First-principles data

β-Si$_{3}$N$_{4}$(0001) with 6.0 NH$_{2}$/nm² and 6.0 NH/nm², band of the N-C stretch of CH3 bonded to N (mixed with the C-C stretch of CH3 bonded to C; the 2nd highest in wavenumber of 3 such; one mode per cell) at the reacting site after the step N-H* + Hf(NEtMe)4 → N-Hf(NEtMe)3* + HNEtMe, computational cell 1.5 nm² in area / r²SCAN+rVV10 (remark: such values missed their lab check in r2SCAN+rVV10; the product may have lower forms) / harmonic frequency: 1044 cm⁻¹
(110)-oriented silicon with hydrogen surface termination outside the reaction site, band of the bend of H bonded to Ge and Si (mixed with the bend of SiH bonded to three Si; the lower in wavenumber of 2 such; one mode per cell) at the reacting site after the step GeH3* → GeH* + H2(g) (at two bonded surface atoms (Si-GeH3 and Si-H)), computational cell 1.3 nm² in area / GGA-PBEsol (remark: the product may have lower forms) / harmonic frequency: 606 cm⁻¹
amorphous SiO$_{2}$ surface carrying 4.1 × 10¹⁴ OH/cm², band of the Si-O stretch of O bonded to Hf and Si (mixed with the symmetric Hf-O stretch of O bonded to Hf and Si; motion of the slab's own bonds; the higher in wavenumber of 2 such; one mode per cell) at the reacting site before the step O-H* + (O)2HfCl2* → (O)3HfCl* + HCl (earlier: HfCl4 binds at O-H and loses Cl as HCl, then the grafted group loses Cl as HCl to another O-H), computational cell 1.5 nm² in area / GGA-PBEsol (remark: such values missed their lab check in r2SCAN+rVV10; one small patch, and a learned potential made the glass) / harmonic frequency: 1091 cm⁻¹